Calculated properties

Formula  Space group  Case  Functional  Substitution energy E_sub [eV]
ordered Hg₀.₅Zn₀.₅Se₀.₅Te₀.₅  #156  Br_Te center, on 1 of 9 sublattice sites  DFT (PBEsol)  -0.32